Calculated properties

With r2SCAN meta-GGA, we obtain for Ru substituting for Al at the coincidence θ-CuAl2–TaN interface (Al-terminated CuAl2(001), Ta-terminated WC-type TaN(0001)) (solute coverage 1 atom per 1.08 nm², 3:15 coincidence cell, 15° rotation, TaN strained 0.1% and -3.7%) (remark: not checked against measurements; an idealized interface, with no sites tried inside the TaN) a segregation energy from a substitutional site in bulk CuAl2 (negative if bound) (most stable site) of -1.12 eV.

Calculations on In on a Cu site at the Σ5 (310)[001] symmetric tilt grain boundary of θ-phase CuAl2 (1 solute atom per 0.91 nm²) with RPBE (remark: not checked against measurements) yield a segregation energy from a substitutional site in bulk CuAl2 (negative if bound) (most stable site) of -0.23 eV.